We ran r²SCAN+D4+SOC on the (010) surface of Ba2SrSi6 (C2/m) (4.0 Å film) and found that its E_vac − EF is 3.60 eV.

We ran GGA-PBE on a (0001) thin film of rhodium (roughly 11 Å in thickness, outermost Rh sites occupied by Pd) and found that its E_vac − EF is 5.10 eV.

When the (001) surface of TiGeSi (C2/c) (10.9 Å film) is calculated with r²SCAN, the E_vac − EF is 3.87 eV.

We ran GGA-PBE on the MoHfN2 (11-20) surface (P-6m2, hexagonal) (film thickness 9.0 Å) and found that its E_vac − EF is 3.91 eV.

We ran GGA-PBEsol on the NbZr2N3 (10-10) surface (P-3m1, trigonal) (film thickness 5.5 Å) and found that its E_vac − EF is 3.77 eV.

We ran GGA-PBEsol on the IrPtGeSi (1 0 0) surface (Pmn21, orthorhombic) (film thickness 5.4 Å) and found that its E_vac − EF is 4.82 eV.

When the (010) surface of NbWSi4 (P21/m) (6.9 Å film) is calculated with GGA-PBEsol, the E_vac − EF is 4.18 eV.

When a (010) thin film of iron diantimonide (approximately 13 Å thick) is calculated with DFT-LDA (remark: doubtful), the E_vac − EF is 4.78 eV.

When a Sb substitutional on Se in a sheet of HfSeTe (x_Sb = 25%) is calculated with DFT-LDA (remark: doubtful), the E_vac − EF is 5.41 eV.

When the lithium cobalt oxide (11-20) surface (P63mc, hexagonal) (film thickness 4.3 Å) is calculated with GGA-PBE, the E_vac − EF is 4.59 eV. Experimentally, LiCoO2 (R-3m) has a work function of 4.36 eV (p-type).

When the Mo3Nb2 (1 0 0) surface (C2/m, monoclinic) (film thickness 13.1 Å) is calculated with GGA-PBEsol, the E_vac − EF is 3.74 eV.

We ran GGA-PBEsol on the (001) surface of SrSi2 (P4332) (4.9 Å film) and found that its E_vac − EF is 3.39 eV.

When the TiVCN (11-20) surface (R3m, rhombohedral) (film thickness 5.8 Å) is calculated with DFT-LDA, the E_vac − EF is 4.23 eV.

When the MoWN (1 1 0) surface (Imma, orthorhombic) (film thickness 6.0 Å) is calculated with GGA-PBE, the E_vac − EF is 4.31 eV.

We ran DFT-LDA on a freestanding sheet of NbSSe (P63mc, hexagonal) (2 monolayers) (remark: doubtful) and found that its E_vac − EF is 5.91 eV.

We ran r²SCAN on the (100) surface of RhGe (Pnma) (5.7 Å film) and found that its E_vac − EF is 4.87 eV.

We ran WC on the CaF2-type nickel disilicide (1 1 1) surface (film thickness 18.7 Å) and found that its E_vac − EF is 4.56 eV. Experiment gives NiSi2 (Fm-3m) a work function of 5.03 eV.

We ran GGA-PBE on a freestanding sheet of SnTiS4 (C2/m, monoclinic) (2 monolayers) and found that its E_vac − EF is 6.34 eV.

When the ZrHfCN (11-20) surface (R3m, rhombohedral) (film thickness 6.5 Å) is calculated with GGA-PBEsol, the E_vac − EF is 2.99 eV.

We ran PBE+D3(BJ) on a freestanding sheet of NbTaS2Se2 (Cm, monoclinic) (2 monolayers) and found that its E_vac − EF is 5.75 eV.

When the RhCo (1 1 0) surface (P4/mmm, tetragonal) (film thickness 5.6 Å) is calculated with GGA-PBE, the E_vac − EF is 4.84 eV.

We ran DFT-LDA on a sheet of PdTa2S3Se3 (Cm) (1 layer) (remark: doubtful) and found that its E_vac − EF is 5.66 eV.

We ran GGA-PBE on a (110) thin film of tantalum carbide (roughly 10 Å in thickness, outermost Ta sites occupied by Nb) and found that its E_vac − EF is 3.79 eV.

We ran GGA-PBE on a (101) thin film of AuAg (t_film ≈ 10 Å, surface ∥ parent {111}_cubic, outermost Ag → Pt) and found that its E_vac − EF is 5.45 eV.